DFT results

Formula & Space group & Functional & Result \\
\hline
mercury vanadium oxide HgVO3 & P-1 & r2SCAN+rVV10 & bulk modulus 52 GPa \\
thorium protactinium oxide Th2PaO6 & P-3m1 & hybrid DFT (HSE06) & largest atomic moment 0.81 μB; magnetisation 0.09 T; lead of parallel spins over the best other order 16 meV per magnetic atom \\
beryllium chromium molybdenum oxide BeCrMoO7 & P1 & DFT (r2SCAN) & net moment 0.0 μB per atom \\
cesium rubidium nickel oxide Cs3RbNi4O8 & Cm & DFT (r2SCAN) & volume 18 Å³ per atom \\